First-principles data

GaCr2Ti2S8 (Imm2) | HSE06 | calculated energy gap: 0.6 eV
C10H10F2N2O4 (P2_1) | HSE06 | calculated energy gap: 4.9 eV
FeRu3Si2 (P4/mmm) | HSE06 | calculated energy gap: 0.0 eV
HgNi2TeO6 (R3) | HSE06 | calculated energy gap: 2.2 eV
Co5Rh2 (C2/c) | r2SCAN | calculated energy gap: 0.0 eV
LiAu(IO3)4 (P-1) | r2SCAN+rVV10 | calculated energy gap: 2.0 eV
BaSr2CdBr8 (P2/m) | HSE06 | calculated energy gap: 4.4 eV
Cs3TeO4Cl (P-43m) | HSE06 | calculated energy gap: 4.9 eV
SrCu4TiO(PO4)4 (P4212) | HSE06 | calculated energy gap: 4.2 eV
C4H12N2O6V2 (P2_1/c) | r2SCAN+U+rVV10 | calculated energy gap: 3.7 eV
Bi3SeS3 (P21/m) | HSE06 | calculated energy gap: 0.0 eV
hexagonal cesium copper trichloride (P6_122) | HSE06 | calculated energy gap: 2.7 eV; vs experiment: CsCuCl3 (hexagonal, P6122): optical gap 2.2 eV (film, 298 K, direct, UV-Vis Tauc plot)
Gd5AgS8 (I-4) | HSE06 | calculated energy gap: 2.4 eV
Rb4ScNp3S8 (R-3m) | r2SCAN+rVV10 | calculated energy gap: 0.4 eV
La2CeNpN4 (P2/m) | HSE06 | calculated energy gap: 0.0 eV
RbCaIrH6 (F-43m) | HSE06 | calculated energy gap: 4.4 eV